Computed values

LDA predicts that polar o-ZrO2 co-doped on the cation sublattice with La (6.25%) and Mo (3.12%) (stress-free, one quasi-random Zr29La2MoO64 cell, uniform polarization reversal with oxygen crossing the cation planes, through Pbcm) (remark: not checked against measurements) has a barrier height for polarization switching of 120.4 meV per formula unit, a relative energy of the reversed state (initial state = 0, dopants not redistributed) of 3.2 meV per formula unit and a Ps along c (ΔP/2) of 66.8 μC cm⁻².
r2SCAN+rVV10 gives polar o-Hf0.5Zr0.5O2 with 6.25% of the cations replaced by Al and 1.56% of the O sites left vacant as compensation ((001) film at +1% biaxial strain, one quasi-random Hf15Zr15Al2O63 cell, lowest unconstrained path found for polarization reversal in 32 formula units) (remark: not checked against measurements; the path passes a structure below both polar states) a barrier height for polarization switching of 19.7 meV per formula unit.